Simulation summary

Experiment gives unstrained CrSi2 (C40, P6222) a band gap of 0.35 eV (single crystal). When C40 CrSi2 in P6222 (-1% uniaxial strain along [0001]) is calculated with GW (G₀W₀@PBE), the theoretical energy gap is 0.48 eV.

When monoclinic AuIn4P2 in C2/m, #12 (fixed AuSn4P2 cell) is calculated with WC, the theoretical energy gap is 0.00 eV.

We ran r²SCAN on CoPd3 in P4/nmm (on the lattice of CoNi3) and found that its theoretical energy gap is 0.00 eV.

We ran DD-r²SCANH on triclinic HgAlBr4 in P-1, #2 and found that its theoretical energy gap is 4.26 eV.

We ran HSE06+D3(BJ) on triclinic C6H16O14 in P-1, #2 (-1.5% equibiaxial strain in (001), other strain components zero) and found that its theoretical energy gap is 6.78 eV.

When orthorhombic HfCoGe in Pnma, #62 (+1.2% equibiaxial strain in (001)) is calculated with r²SCAN, the theoretical energy gap is 0.00 eV.

Experiment gives unstrained ZnO (P63mc) a band gap of 3.2 eV (300 K). When B1 ZnO (ε_[001] = -0.75%, uniaxial) is calculated with LDA+U, the theoretical energy gap is 2.18 eV.

When monoclinic Ti2WAl2 in C2/m, #12 (at 15 gigapascals) is calculated with HSEsol, the theoretical energy gap is 0.00 eV.

When tetragonal Cu2CdGeTe4 in I-4, #82 (-1.5% equibiaxial strain in (001)) is calculated with HSEsol, the theoretical energy gap is 0.38 eV.

When tetragonal Ti5Au in P4/mmm, #123 is calculated with HSEsol, the theoretical energy gap is 0.00 eV.

When unstrained W2C (orthorhombic, Pbcn) is measured, the band gap is 0 eV (metallic, no gap). When ε-Fe2N-type W2C (ε_[0001] = +0.8%, uniaxial) is calculated with HSE, the theoretical energy gap is 0.00 eV.

We ran PBEsol+DMFT on orthorhombic Fe5Ge2 in Ibam, #72 (+2% equibiaxial strain in (001), other strain components zero) and found that its theoretical energy gap is 0.00 eV.

When monoclinic C5H10N2Te2 in C2/c, #15 (at 4 gigapascals) is calculated with r²SCANh, the theoretical energy gap is 1.82 eV.

When AuPd2InSn4 in P-3m1 is calculated with HSE, the theoretical energy gap is 0.00 eV.

When orthorhombic In2B3As3Sb2 in Imm2, #44 is calculated with r²SCAN, the theoretical energy gap is 0.00 eV.

We ran r²SCAN50 on trigonal Na2BaMnP2O8 in P-3m1, #164 and found that its theoretical energy gap is 9.33 eV.